First-principles data

## non-crystalline SiO2 with 4.1 surface OH groups per square nanometer, reaction [C6H4N3]* + HfCl4 → Cl* + [C6H4N3]HfCl3 at a full inhibitor layer of benzotriazole (bound by benzotriazole + OH* → C6H4N3* + H2O; 2.1 per nm²), less one molecule per cell,, 1.45 nm² cell
r2SCAN+rVV10 results
remark: an unconfirmed saddle; one patch of a glass that a learned potential made; the reference layer relaxed to a lower form; the slab has a lower form
Bader charge of the reacting Si atom at the transition state: 3.26 e
Bader charge of the reacting N atom at the transition state: -0.30 e
Bader charge of the reacting Hf atom at the transition state: 2.51 e
Bader charge of the reacting Cl atom at the transition state: -0.75 e